When the reaction Si-N + H2O → Si-OH + H-N of one molecule with one Si-N bond in amorphous phase of Si₂N₂O (for a single 1.87 Å bond selected for a low-lying final state, target Si attached to 1 O and 3 N, leaving N 3-fold coordinated by Si at 89° and 153° to the bond) is calculated with r²SCAN on r²SCAN+rVV10 geometries (remark: the same calculation in r2SCAN+rVV10 missed its lab check on reaction energies; a learned potential made the glass), the E(product) − E(empty glass) − E(free molecule) is -1.75 eV.
When the gas-phase dissociation Fe(CO)3(CNMe)⁻ → Fe(CO)2(CNMe)⁻ + CO (CNMe: methyl isocyanide) is calculated with ωB97M-V//ωB97X-D3(BJ) (remark: not checked against measurements; the double hybrid and the other functionals disagree; spin-contaminated), the dissociation energy at 0 K is 1.62 eV.
We ran PBEsol (partly with r²SCAN force constants) + T-matrix and Boltzmann transport on a Mg atom occupying an In lattice site in ZnInGaO₄ (R3m, #160) (ordered cell, defect charge +1, defect density 1e20 cm⁻³, scattering by free carriers not included) (remark: the same calculation in r2SCAN missed its lab check on dopants that give free carriers; the real, disordered material conducts heat much less well) and found that its average mass-only phonon-defect scattering rate at 0.5 THz is 0.010 ns⁻¹, its average mass-only phonon-defect scattering rate at 1 THz is 0.15 ns⁻¹, its average mass-only phonon-defect scattering rate at 1.5 THz is 0.76 ns⁻¹, its average mass-only phonon-defect scattering rate at 2 THz is 1.5 ns⁻¹, its average mass-only phonon-defect scattering rate at 3 THz is 11 ns⁻¹ and its average mass-only phonon-defect scattering rate at 4 THz is 26 ns⁻¹.
When CH₃NCH₂* on Al-terminated Al₃Ta(110) is calculated with optB88-vdW//rev-vdW-DF2 (remark: the same calculation in rev-vdW-DF2 missed its lab check), the binding energy to the surface (negative if bound) is -1.60 eV and the formation energy relative to CH₄(g), NH₃(g) and H₂(g) is 1.45 eV.
When Si-doped rutile TiO₂ (3 Si replacing Ti in 8 formula units) (one quasi-random cell, stress-free, space group P-1, the ideal rutile cell's axes a ≤ b, single domain at 0 K and fixed strain) is calculated with r²SCAN+rVV10 with PBEsol's Born charges and ε∞ (remark: this method missed its lab check; functionals give different space groups; undoped rutile TiO2 comes out much too soft), the ⟨ε_s⟩ is 44.8, the static κ along the a axis is 47.9, the ε_b(0) is 51.5 and the static ε_r along c is 35.2.
We ran HSE06 on wurtzite ZnO co-doped with Li (4.17% of cation sites) and Ga (4.17% of cation sites) (stress-free, Zn₄₄Li₂Ga₂O₄₈ SQS supercell, one configuration, monodomain) (remark: not checked against measurements) and found that its stiffness coefficient C11 is 206 GPa, its stiffness coefficient C12 is 114 GPa, its stiffness coefficient C13 is 98 GPa, its stiffness coefficient C33 is 209 GPa and its stiffness coefficient C44 is 43 GPa.
When one carbon atom captured by a single vacancy in Pt (Fm-3m, #225) (C adjacent to 5 Pt, including the cost of creating the vacancy, diamond as the carbon source) is calculated with RPBE on rescaled r²SCAN geometries (remark: not checked against measurements; run without spin, though r2SCAN would give the crystal moments), the E_sol (no ZPE) is 1.83 eV.
When an As atom occupying an O lattice site in cubic In₂O₃ (defect charge +1, As in a relaxed off-site position, scattering by free carriers excluded) is calculated with r²SCAN + T-matrix and Boltzmann transport (remark: this method missed its lab check on dopants that give free carriers; the defect's scattering is probably a little low), the defect density threshold for 10% suppression of κ_ph at room temperature is 2.1e+19 per cm³ and the defect density threshold for 50% suppression of κ_ph at room temperature is 4.1e+20 per cm³.
We ran PBEsol on a periodically ordered alloy containing 1 Si_N per 8 N lattice sites in AlN (P6₃mc, #186) (wurtzite phase, neutral Al₈N₇Si cell with P3m1 symmetry, under uniaxial tensile stress in the [0001] direction) and found that its true axial stress σ_t under 10.8% tensile strain is 24.8 GPa, its true axial stress σ_t under 11.2% tensile strain is 24.9 GPa and its true axial stress σ_t under 11.6% tensile strain is 24.3 GPa.
We ran ωB97X-D3(BJ) on gaseous GeH2(AsH3)⁻ (doublet, rearranged, anion of: (arsine)dihydridogermanium) and found that its shortest germanium–hydrogen distance is 1.599 Å and its Ge–As distance is 3.642 Å.
We ran r²SCAN + defect scattering theory on a substitutional Mn atom in Al (Fm-3m, #225) (remark: the functionals differ widely) and found that its dρ_0/dc (c → 0) is 3.68 μΩ cm per at.%.
We ran transition-state theory on optB88-vdW//r²SCAN+rVV10 on the reaction C8H17S* + H* → OctSH at a full inhibitor layer of 1-octanethiol (bound by OctSH + OH* → C8H17S* + H2O; 4.5 per nm²) on amorphous Al2O3 with 7.2 OH per nm² (1.11 nm² cell) (remark: r2SCAN+rVV10 missed its lab check on layers' densities and losses; one patch of a glass that a learned potential made; the saddle may be that of another motion; the slab has a lower form) and found that its Arrhenius activation energy for the forward reaction (250 °C) is 1.12 eV, its 250 °C rate constant in the forward direction, as log10(k/s⁻¹) is 2.8 and its decadic logarithm of the reverse reaction rate constant, k in s⁻¹, at 250 °C is 8.4.
We ran RPBE ΔSCF on r²SCAN+rVV10 geometries on a surface Ru atom (bonded to 9 Ru, and to O of the adsorbate; 0.1 Å above the adsorbate-free surface's top heavy atom; one of 3 alike) beside intact adsorbed RuO4 on Ru(0001) (clean surface) (0.99 nm⁻² coverage) (remark: its lab check passed, but had no case like this; partly dissociated, with a bond stretched by over 18%; at best metastable, as a reacted form is lower) and found that its binding energy of the Ru 3d5/2 photoemission line (zero at the Fermi level, calibrated using one measured line) is 279.94 eV and its Ru 3d5/2 CLS relative to the substrate component is -0.06 eV.
When the reaction [C4H10O3P]* + Ru(tmm)(CO)3 → [C4H10O3P]Ru(tmm)(CO)2* + CO (Ru(tmm)(CO)3 = tricarbonyl(trimethylenemethane)ruthenium) at a full inhibitor layer of butylphosphonic acid (bound by BuPO3H2 → PC4H10O3* + ½ H2; 5.6 per nm²) on clean TiN(100) surface (1.78 nm² surface unit cell, gas-phase pressure of 10 Pa) is calculated with transition-state theory on rev-vdW-DF2//r²SCAN+rVV10 (remark: not checked against measurements; from a constrained structure, not a true saddle; its electronic state is in doubt; with estimated vibrations), the Arrhenius activation energy E_a with the adsorbed state as initial state, T = 250 °C is 9.39 eV and the lg(k/s⁻¹) for the reaction starting from the adsorbed state, 250 °C is -79.1.
We ran CCSD(T)//ωB97X-D3(BJ) on the OH⁻ + MoF₅ fragmentation channel in DEA to gaseous MoF₅(OH) (remark: not checked against measurements; some of this molecule's thresholds have a large triples correction) and found that its E_th (thermochemical, 0 K) is 1.09 eV.
We ran r²SCAN + Landauer transport on the hcp Hf (21-32) twin boundary (remark: this method missed its lab check; the boundary changed form in its last relaxation) and found that its ASR (area-specific resistance) is 2.51 fΩ m², its electron reflection coefficient R (mean) is 56.6 % and its Landauer conductance per unit area is 0.2250 ×10¹⁵ S/m².